First-principles data

| Crystal | Functional | Band offset VBM(film) − VBM(substrate) [eV] | Band offset CBM(film) − CBM(substrate) [eV] |
|---|---|---|---|
| tetragonal SnO₂(100) covered by orthorhombic LaScO₃(001), fit 2 | r2SCAN+rVV10 with HSE06 band edges | -0.0743 | 2.91 |